Calculated properties

amorphous In-Ga-Zn-O (In:Ga:Zn = 2:2:1), O atom (bonded to 1 In and 2 Ga; to 1 In and 3 Ga without the defect; 2.80 Å from the defect) at interstitial H (charge +1; as a hydroxyl; nearest metals Ga at 2.4 Å, Zn at 2.5 Å, Ga at 2.5 Å, Ga at 2.8 Å and In at 2.9 Å) by HSE06 on r²SCAN geometries (remark: such values missed their lab check; a learned potential made the glass; includes a lasting rearrangement of the glass) -> quadrupole coupling C_Q of ¹⁷O 6.17 MHz
bare, unpassivated (110) RuAl, C atom (in C2H5Ga; bonded to 2 H, C and Ga) of reacted GaEt3 (split into C2H5Ga (on Al and Ru) and 2 × C2H5 (on Ru)), surface coverage 1.00 nm⁻² by r²SCAN ΔSCF on r²SCAN+rVV10 geometries (remark: its lab check passed, but had no case like this; other products may be lower) -> core-level C 1s binding energy (from the Fermi level, calibrated to one measured line) 283.91 eV
Cu₂O(100) with bridging OH at an areal density of 5.6/nm², standing in for copper's native oxide, reaction HfCl4 → HfCl3* + Cl* at a full inhibitor layer of butylphosphonic acid (bound by BuPO3H2 + OH* → PC4H10O3* + H2O; 5.6 per nm²), A = 1.43 nm², P = 10 Pa by transition-state theory on optB88-vdW//r²SCAN+rVV10 (remark: not checked against measurements; a surface atom is drawn up, over an unknown barrier; from a constrained structure, not a true saddle; the final products' energy is unknown; with estimated vibrations) -> log10 of the net rate per site in s⁻¹, ignoring competing reactions (150 °C) -69.5, log10 of the net rate per site in s⁻¹, ignoring competing reactions (250 °C) -56.2, log10 of the net rate per site in s⁻¹, ignoring competing reactions (350 °C) -47.2
amorphous Ga-Zn oxide (Ga:Zn = 1:1), O atom (neighbours Ga at 1.90 Å (which has 3 O), Zn at 1.98 Å (4 O), Zn at 2.08 Å (4 O), Zn at 2.09 Å (4 O); 3.1 Å from the defect) at an O vacancy (charge +1; the missing O was bonded to 2 Ga and 2 Zn; nearest metals Ga at 1.8 Å, Ga at 1.8 Å, Zn at 2.3 Å, Zn at 2.4 Å and Zn at 3.5 Å) by LAK on r²SCAN geometries (remark: a learned potential made the glass; this form is never the stable one in HSE06) -> net s spin on the atom (in its PAW sphere) 0.006 electrons, net p spin on the atom (in its PAW sphere) 0.053 electrons
Ge + Rb system (two neutral atoms in free space), lowest-lying state found, central collision (b = 0), energy in the centre-of-mass frame by scalar-relativistic LDA (remark: not checked against measurements) -> distance of closest approach (at 1 eV) 2.174 Å, distance of closest approach (at 3 eV) 1.963 Å, distance of closest approach (at 10 eV) 1.674 Å, distance of closest approach (at 30 eV) 1.393 Å, distance of closest approach (at 100 eV) 1.087 Å, distance of closest approach (at 300 eV) 0.831 Å
reaction Al(N(CH3)2)3* → Al(N(CH3)2)2* + N(CH3)2* on Al/Rh-terminated RhAl(110) precovered with 12.4 F per nm², lateral cell area: 1.77 nm² by rev-vdW-DF2 (remark: the layer has a lower arrangement that the search missed; the surface itself rearranges; the layer rearranges into a lower form than its reference; may include a further rebuilding of the surface) -> Al-N distance in the transition state (breaking bond) 2.52 Å, magnitude of the transition state's imaginary frequency (rigid slab) 37 cm-1, net Bader charge on the adsorbate in the transition state 0.34 e, zero-point correction to the forward barrier -0.03 eV
an isolated pair of neutral Tc and Ru atoms, lowest electronic state found, classical scattering by the repulsive part of the potential, Tc striking Ru at rest, by laboratory energy by scalar-relativistic r²SCAN (remark: not checked against measurements) -> nuclear stopping cross section (at 197 eV) 431 eV Å², nuclear stopping cross section (at 591 eV) 880 eV Å², nuclear stopping cross section (at 1969 eV) 1750 eV Å², nuclear stopping cross section (at 5906 eV) 2820 eV Å²
gaseous GaCl2(OtBu), name: (tert-butoxo)dichlorogallium by ωB97X-D3(BJ) -> Hirshfeld charge on the Ga atom 0.57 e, Hirshfeld charge on each Cl atom -0.19 e, Hirshfeld charge on the tert-butoxo ligand -0.18 e
gaseous OsO2F2, name: difluorodioxoosmium by B2GP-PLYP-D3(BJ)//ωB97X-D3(BJ) (remark: not checked against measurements) -> vertical ionization energy 10.66 eV, adiabatic ionization energy 10.29 eV, vertical electron affinity 1.85 eV, adiabatic electron affinity 2.90 eV, anion vertical detachment energy 3.58 eV
I + Xe system (two neutral atoms in free space), lowest-lying state found, central collision (b = 0), energy in the centre-of-mass frame by scalar-relativistic CCSD(T) (remark: not checked against measurements) -> distance of closest approach (at 1 eV) 2.729 Å, distance of closest approach (at 3 eV) 2.422 Å, distance of closest approach (at 10 eV) 2.062 Å, distance of closest approach (at 30 eV) 1.713 Å, distance of closest approach (at 100 eV) 1.346 Å, distance of closest approach (at 300 eV) 1.038 Å
bare Cu(111), reaction Hf(NMe2)4 → Hf(NMe2)3* + NMe2* (Hf(NMe2)4 = tetrakis(dimethylamido)hafnium) at a full inhibitor layer of HCOOH (bound by HCOOH → CHO2* + ½ H2; 6.7 per nm²), 1.48 nm² cell by r²SCAN+rVV10 (remark: the inhibitors move aside, over an unknown barrier) -> Bader charge of the reacting Cu atom at the transition state 0.26 e, Bader charge of the reacting Hf atom at the transition state 2.56 e, Bader charge of the reacting N atom at the transition state -1.05 e
polar orthorhombic (Pca21) ZrO2 with Lu on 12.5% of the cation sites and compensating vacancies on 3.12% of the O sites, stress-free, one quasi-random Zr28Lu4O62 cell by r²SCAN+rVV10 -> mean Born effective charge of Lu 3.87 e, mean Born effective charge of Zr 5.32 e, mean Born effective charge of O -2.65 e